DFT results

O interstitial near the Al2O3/GaN(0001) interface, 0.0 Å into the GaN from interface 2, the N face, (000-1), of GaN against Al2O3, bonded to 3 Ga at charge +2, bonded to 3 Al at charge -2 by hybrid DFT (HSE06) (remark: one site in one model; a metastable level; includes a wider rearrangement of the stack; the defect moves or rebonds away from this site; its depth differs with its charge; this method missed its lab check) -> E(+2/+1) − EV, with EV of GaN 1.75 eV, energy from the +2/+1 defect transition level up to the GaN CBM 1.46 eV, E(+2/+1) − EV, with EV of amorphous Al2O3 3.19 eV, Ec − E(+2/+1), amorphous Al2O3 2.25 eV, E(+1/0) − EV, with EV of GaN 0.95 eV, energy from the +1/0 defect transition level up to the GaN CBM 2.26 eV
zinc-blende InP [F-43m], Mg on In's site next to P on In's site, charge 0, spin 1/2, about C1 symmetry, nucleus: Mg with 4 P at 2.50 to 2.64 Å, part of the defect, 4.78 Å from the atom with the most spin by hybrid DFT (HSE06) (remark: the isotropic part lacks core polarization) -> principal value of A(²⁵Mg) with the lowest magnitude 0.28 MHz, ²⁵Mg principal hyperfine coupling constant of intermediate magnitude 0.35 MHz, principal value of A(²⁵Mg) with the greatest magnitude 0.38 MHz
first intermediate in the wet F⁻ etch of SiGe, cleaving the Si-Ge bond of the cluster model SiH2(GeH3)-GeH3 in aqueous solution, 2 further explicit waters, etchant at 1 mol/L, associative path; at this point: adduct by B3LYP-D4/C-PCM -> length of the Si–Ge bond to the leaving group 2.513 Å, new Si–F bond length 1.927 Å, entering group–reaction centre–leaving group bond angle 177 deg
a 4-atom Ru cluster on α-cristobalite SiO2(101) with 4.9 NH2 per nm² by r²SCAN+rVV10 (remark: the surface is metastable, as it has a lower form; this method missed its lab check; reactions weren't searched for, so a lower one may exist) -> energy of a surface-bond-breaking form relative to the ground-state intact form -1.47 eV
regular near-interface Si–Si bond in SiO2/Si0.75Ge0.25(001) (Si0.75Ge0.25 pseudomorphic to Si), 1.5 Å into the Si0.75Ge0.25 from interface 1, total charge 0, reaction: Si-Si + HF → Si-F + H-Si by HISS (remark: one path at one site in one model; more than one step, with one saddle converged; not checked against measurements) -> transition-state energy, ETS, with the bare neutral site and HF in the gas phase as the energy zero 1.84 eV
the aqueous cleavage of the Si-O bond of Si(OH)2F-OSiH3 (a cluster model of SiO2) by HF, 6 further explicit waters, etchant at 1 mol/L, associative path by LC-ωPBE-D3(BJ)/SMD//B3LYP-D4 (remark: this method missed its lab check) -> reactant-complex free energy at 25 °C, referenced to the free reactants 17.3 kJ mol⁻¹, G(TS1) − G(separated reactants) for Si–F formation at 25 °C 39.0 kJ mol⁻¹, G_rel of the 1st intermediate (adduct, T = 25 °C, referenced to separated reactants) 22.2 kJ mol⁻¹, ΔG of TS2 vs. separated reactants (H transfer, 25 °C) 40.5 kJ mol⁻¹, ΔG of the second intermediate vs. separated reactants (adduct, 25 °C) 36.6 kJ mol⁻¹, ΔG(TS3, Si–O cleavage) vs. separated reactants at 25 °C 42.4 kJ mol⁻¹
the reaction Pt(CH3)3(Cp)* → Pt(CH3)2(Cp)* + CH3* on Si-terminated PtSi(011) (axes b < a < c) precovered with 3.8 N(CH3)2 per nm², 1.58 nm² cell by RPBE//rev-vdW-DF2 (remark: the reactant is unbound in this method, so this means little) -> ETS − EIS, with the adsorbed reactant as initial state 1.52 eV
tetragonal SrTiO3, Mo_Ti center, M_tot = 2 μ_B at q = 0, M_tot = 3 μ_B at q = -1 by r²SCAN + one-dimensional multiphonon theory with HSE06 coupling (remark: the carrier changes its orbital on the way; depends on the cell's size; may include a distortion of the host itself; from an extrapolated curve; other routes probably dominate; such values missed their lab check badly, and real capture can be far faster) -> σp (direct multiphonon, 300 K, q = -1) 2.1e-22 cm²
CO adsorbed on the Al-terminated NiAl(100) surface by detailed balance with unit sticking on rev-vdW-DF2 (remark: this method missed its lab check on binding energies) -> base-10 logarithm of the desorption rate constant in s⁻¹ at 200 °C -2.1, base-10 logarithm of the desorption rate constant in s⁻¹ at 300 °C 1.2, base-10 logarithm of the desorption rate constant in s⁻¹ at 400 °C 3.5
Rh(CH2CHCH2)(CO)2* → Rh(CH2CHCH)(CO)2* + H* on Al/Rh-terminated RhAl(110) with 5.9 preadsorbed CH3 per nm², 1.01 nm² surface supercell by r²SCAN+rVV10//rev-vdW-DF2 (remark: the same calculation in rev-vdW-DF2 missed its lab check on clean surfaces' barriers; the barrier may be too high, as the path starts above the reactants' lowest state; the layer rearranges into a higher form than its reference, and a lower one may exist) -> ETS − EIS, with the adsorbed reactant as initial state 2.06 eV, energy of the activated complex relative to the reactant in the gas phase -0.62 eV, coverage-induced shift of the transition-state energy from its clean-surface value, both relative to the gas phase 1.61 eV
Cs adatom defect in free-standing monolayer h-BN by dielectric-dependent range-separated hybrid r²SCAN (remark: a further charge may be stable) -> ground-state charge for electron chemical potential at midgap 1 e, maximum stable charge state 1 e, q_min (stable charge states) 0.00 e
the reactant complex of the gas-phase abstraction Pt(CH3)2(cod) + Br → Pt(CH2)(CH3)(cod) + HBr, doublet; cod: 1,5-cyclooctadiene by PBE0-D3(BJ)//ωB97X-D3(BJ) (remark: not checked against measurements) -> 298 K enthalpy referenced to the isolated reactants -106.2 kJ mol⁻¹
bare monoclinic HfO2(001), O atom (bonded to Ru, and to 2 Hf of the surface; one of 2 alike) of intact adsorbed RuO4, coverage 0.95 per nm² by HSE06 ΔSCF on r²SCAN+rVV10 geometries (remark: its lab check passed, but had no case like this; the surface is metastable, as it has a lower form; a bond of the surface opens) -> O 1s BE (vs. E_vac of the adsorbate-free surface, one-point calibration to experiment) 536.61 eV, O 1s BE shift from the substrate signal 0.56 eV
zinc-blende GaP [F-43m, No. 216], Si_Ga–Te_P complex, charge 0, atom: Si with 3 P at 2.29 Å and 3 Ga at 2.91 to 2.92 Å, part of the defect by DFT (r2SCAN) -> net Bader charge on Si in the ground state 1.12 e
luzonite Ga3AlAs4, Na_Al center, chemically ordered alloy by DD-RSH-CAM -> (0/-1) defect level above the top of the valence band 0.36 eV, (0/-1) defect level below the bottom of the conduction band 1.54 eV, (-1/-2) defect level above the top of the valence band 0.80 eV, (-1/-2) defect level below the bottom of the conduction band 1.09 eV
interstitial H in amorphous SnO2 by hybrid DFT (HSE06) (remark: a learned potential made the glass; not checked against measurements; some of its traps are shallow in r2SCAN, and may ionise in a larger cell) -> between-site standard deviation of EOH − E_hydride (charge state -1, OH adjacent to two trapped electrons) 0.48 eV
C [Fd-3m], Sb on C's site, charge 0, spin 1/2, about C3v symmetry, nucleus: C with 4 C at 1.52 to 1.57 Å, 2.58 Å from the atom with the most spin, mean of 3 alike by DD-PBE0 on HSE06 geometries (remark: the cell is far too small for this state) -> A_iso(¹³C) 36.3 MHz, b(¹³C) (where A∥ = a + 2b) -0.16 MHz, integrated spin magnetization in the atom's Voronoi volume 0.017 electrons
Ir(111) with 8.8 F/nm² on the terrace, etch step *IrF5 + *F → IrF6(g) (the Ir is an adatom, and takes F from the terrace), surface unit cell of 1.02 nm² by RPBE//r²SCAN+rVV10 (remark: not checked against measurements; a lower path may exist; the open-shell product is less sure; the path was followed in a higher electronic state) -> overall activation barrier including product desorption (maximum energy increase from any state to a subsequent one) 1.09 eV
the reaction Al(C2H5)3Cl* → Al(C2H5)2Cl* + C2H5* on Al-terminated D023-ZrAl3(110) by RPBE//rev-vdW-DF2 -> ETS − EIS, with the adsorbed reactant as initial state 0.51 eV
initially bare GaN(10-10), after replacing 2 N by 3 O at 6.1 places per nm², reaction 2 N(surface) + 3/2 O2(g) → 3 O(surface) + N2(g), surface unit cell of 0.99 nm² by r²SCAN+rVV10 (remark: not checked against measurements) -> cumulative average reaction energy up to this coverage, starting from zero -8.40 eV
Si–O bond breaking by H2O in the presence of assisting H3PO4 in aqueous solution for Si(CH2CH2CF3)(OH)2–OSiH3, a cluster model of a low-k film or silane monolayer, 3 additional explicit H₂O, etchant at 1 mol L⁻¹, associative reaction path by B3LYP-D4/C-PCM (remark: this method missed its lab check) -> free-energy increase ΔG at 25 °C between the two states identified by ωB97M-V as setting the barrier 99.6 kJ mol⁻¹
hydroxylated alpha-Al2O3 (0001) carrying 15.3 × 10¹⁴ bridging OH/cm², band of the symmetric Mo-Cl stretch of Cl bonded to Mo (mixed with the motion of the slab's own bonds; skeletal bend at Mo bonded to three Cl and two O; one mode per cell) at the reacting site after the step O-MoCl4* + H2O → O-MoCl3(OH)* + HCl (earlier: MoCl5 binds at O-H and loses Cl as HCl), 1.4 nm² supercell by rev-vdW-DF2 (remark: such values missed their lab check in r2SCAN+rVV10; the product may have lower forms; less sure, as it couples to atoms that were held) -> harmonic vibrational wavenumber ν̃ 346 cm-1
single iron adatom at an A-type step, with its square microfacet, on Au(111) by transition-state theory on RPBE with r²SCAN+rVV10's prefactor (remark: the same calculation in r2SCAN+rVV10 missed its lab check on barriers; the adatom is metastable, as it's lower once it enters or rearranges the surface) -> hopping rate per path for step descent at 25 °C 66000 s⁻¹, hopping rate per path for step descent at 100 °C 2.3e+06 s⁻¹, hopping rate per path for step descent at 250 °C 1.3e+08 s⁻¹, hopping rate per path for step descent at 400 °C 1.3e+09 s⁻¹
OH-covered bixbyite In2O3(111), bridging OH site density 3.4 per nm², reaction O-H* + SnI4 → O-SnI3* + HI (first ligand exchange), surface cell area 1.78 nm² by r²SCAN+rVV10 -> new Sn-O bond length in the product 2.10 Å
Zr2Al2O7 in the amorphous state, one triplet O2 molecule, at one cell's bottleneck, in a ring of 4 Al, 3 Zr and 7 O atoms, centred 1.49 Å from the nearest atom of the undisturbed glass, closest contact O to Al 2.04 Å by transition-state theory on r²SCAN+rVV10 (remark: not checked against measurements; a learned potential made the glass; bonds of the glass change; the search can miss sites where the gas takes an electron or reacts; for the intact gas, which may also react with the glass; the gas is partly an ion, which semilocal DFT favours; a lower path may be missing; uncertain by an order of magnitude or more; a real film may be far more permeable) -> log_10 of the 25 °C dilute-gas permeability through that cell, expressed in mol s⁻¹ m⁻¹ Pa⁻¹ -89.9, log_10 of the 200 °C dilute-gas permeability through that cell, expressed in mol s⁻¹ m⁻¹ Pa⁻¹ -62.4, log_10 of the 400 °C dilute-gas permeability through that cell, expressed in mol s⁻¹ m⁻¹ Pa⁻¹ -48.5
reaction Rh(acac)(cod)* → Rh(cod)* + acac* on Rh(211) precovered with 11.2 H per nm², 1.78 nm² cell, acac: acetylacetonate, cod: 1,5-cyclooctadiene by RPBE//rev-vdW-DF2 (remark: the clean surface was searched harder than the layer; only an estimate, as no saddle converged; the top lies below the separated reactants or products) -> coverage-induced shift of the transition-state energy from its clean-surface value, both relative to the gas phase 0.80 eV
HfZrO4 [Cmmm, No. 65], Ar_i center by hybrid DFT (HSE06) (remark: the carriers may be the host's own; a lower state may be missing; the guest may have taken a host atom's site; the host's gap may be too narrow; this method missed its lab check) -> (+2/0) defect level above the top of the valence band 1.81 eV, (+2/0) defect level below the bottom of the conduction band 3.55 eV
2×1-reconstructed Si(100) slab with both atoms of every dimer singly F-terminated, C atom (in CO2; bonded to 2 O, and to Si of the surface) of reacted CO2 (inserted into a surface Si-Si bond), surface concentration Γ = 0.85 nm⁻² by r²SCAN on r²SCAN+rVV10 geometries (remark: other products may be lower) -> net Bader charge of the carbon atom in the ground state 1.00 e
zinc-blende SiGe, Cu_Si center, an ordered alloy, charge -3, atom: Ge with 1 Cu at 2.29 Å and 3 Si at 2.39 Å, 2.3 Å from the defect by HSE06 ΔSCF on r²SCAN geometries (remark: such values missed their lab check; one k-point can split like atoms by about 0.3 eV) -> Ge 2p binding energy shift with respect to the pristine bulk -1.60 eV
InGaAs2, As primary knock-on atom (PKA), CuAu-ordered zinc blende lattice, site with 2 Ga and 2 In neighbours, 144-atom simulation cell at 0 K, recoil launched about 3° from [1-1-1] and 66° from the nearest bond direction, its line passing 2.3 Å from the As atom 3.7 Å in front by r²SCAN molecular dynamics (remark: not checked against measurements; from the kinematics of one head-on collision with a free atom) -> lowest Xe ion impact energy that can deliver the threshold recoil for any residual damage 11.2 eV, threshold electron energy for any lasting knock-on damage 279 keV
Ni3Al [Pm-3m, No. 221], Al lattice sites left vacant at random, 12% Al-site defects, equivalent to 2.9 in every 100 lattice sites, spins initialized ferromagnetically by LDA on PBEsol geometries (remark: any ferromagnetism of this host is weak, and may not be real) -> average magnitude of the atomic magnetic moments 0.18 μ_B, maximum absolute atomic magnetic moment 0.53 μ_B
the reaction SiH3N(CH3)2* → N(CH3)2* + SiH3* on Si-terminated Mo3Si(110) precovered with 3.7 N(CH3)2 per nm², 1.35 nm² cell by harmonic transition-state theory on RPBE//rev-vdW-DF2 (remark: the layer rearranges into a higher form than its reference, and a lower one may exist; the search may have missed a lower arrangement of the layer; any barrier to entering the layer is left out; may be too fast, as any rise to the separated fragments isn't counted) -> log10(sr) at 300 °C, with sr the reactive sticking coefficient without blocking by the layer -22.3